DFT results

According to r2SCAN meta-GGA, Na2Sr(CO3)2 [P1] has a density of 3.19 g/cm³, an energy above competing phases of 16 meV/atom and a cohesive energy of 5.42 eV/atom. At the r2SCAN meta-GGA level, Li18Cu12P13 [R3, #146] shows a density of 3.75 g/cm³, an energy above competing phases of 82 meV/atom, a cohesive energy of 3.26 eV/atom and a states at Fermi level of 0.37 per eV per atom. According to r²SCAN+rVV10, MgF2 [I41/amd] has a density of 2.92 g/cm³, an energy above competing phases of 49 meV/atom and a cohesive energy of 5.02 eV/atom. In experiments on MgF2 (P42/mnm), the cohesive energy is 4.91 eV per atom (heats of formation). In experiments on MgF2 (sellaite, P42/mnm), the density is 3.18 g/cm³. At the r2SCAN meta-GGA level, CuTaCl6 [R-3, #148] shows a density of 4.18 g/cm³, an energy above competing phases of 37 meV/atom and a cohesive energy of 3.77 eV/atom. At the r2SCAN meta-GGA level, CsRuHgAs [Cmcm, #63] shows a density of 6.94 g/cm³, an energy above competing phases of 18 meV/atom, a cohesive energy of 2.98 eV/atom and a states at Fermi level of 0.45 per eV per atom. At the r2SCAN meta-GGA level, PdPt3S4 [Fmmm, #69] shows a density of 9.09 g/cm³, an energy above competing phases of 1 meV/atom and a cohesive energy of 4.64 eV/atom. According to r2SCAN meta-GGA, rock-salt silver(I) bromide has a density of 6.45 g/cm³ and an energy above competing phases of -54 meV/atom. As measured, it has a density of 6.4772 g/cm³ (bromargyrite, X-ray density). At the r²SCAN+rVV10 level, NaTlTe [P4/nmm, #129] shows a density of 6.20 g/cm³, an energy above competing phases of 37 meV/atom and a cohesive energy of 2.68 eV/atom. At the r2SCAN meta-GGA level, KHCl2 [Pnnm] shows a density of 1.64 g/cm³, an energy above competing phases of 18 meV/atom and a cohesive energy of 2.87 eV/atom. According to r2SCAN meta-GGA, La7Pt3 [P6_3mc, #186] has a density of 8.43 g/cm³, an energy above competing phases of -22 meV/atom, a cohesive energy of 5.30 eV/atom and a states at Fermi level of 0.99 per eV per atom. According to r2SCAN meta-GGA, SrCa2Tl3 [P4/mmm] has a density of 7.14 g/cm³, an energy above competing phases of 6 meV/atom, a cohesive energy of 2.56 eV/atom and a states at Fermi level of 0.47 per eV per atom. According to r²SCAN+rVV10, BaCuSn2 [Cmcm] has a density of 6.77 g/cm³, an energy above competing phases of 18 meV/atom, a cohesive energy of 3.85 eV/atom and a states at Fermi level of 0.43 per eV per atom. At the r2SCAN meta-GGA level, LiBF4 (lithium fluoroborate) [I4_1/amd, #141] shows a density of 2.72 g/cm³, an energy above competing phases of 36 meV/atom and a cohesive energy of 5.02 eV/atom. Measurements on LiBF4 (P3121) find a density of 1.967 g/cm³. At the r2SCAN meta-GGA level, corundum-type Mg4Nb2O9 shows a density of 4.39 g/cm³, an energy above competing phases of -16 meV/atom and a cohesive energy of 6.02 eV/atom. According to r2SCAN meta-GGA, CsNb2HO5 [C2, #5] (spin-unpolarized) has a density of 4.61 g/cm³ and a cohesive energy of 5.75 eV/atom. According to r²SCAN+rVV10, PtSnS [Pca2_1, #29] has a density of 9.94 g/cm³, an energy above competing phases of -118 meV/atom and a cohesive energy of 4.90 eV/atom. Experimentally, PtSnS (orthorhombic) has a density of 10.06 g/cm³ (X-ray density).